First-principles data

Formula & Symmetry & Functional & Remark & Maximum zone-center phonon frequency (no LO-TO splitting) [1/cm] \\
\hline
CsRbNa2S2 & P4mm & DFT-HSE06 & without LO-TO splitting & 220 \\
Rh$_4$W & I4/mmm & DFT-HSE06 & without LO-TO splitting & 253 \\
MoS3 & Imma & DFT-HSE06 & without LO-TO splitting & 473 \\
ordered Sr$_{0.5}$Ca$_{0.5}$C$_2$N$_2$S$_2$ & C2 & DFT-r2SCAN & without LO-TO splitting & 2096 \\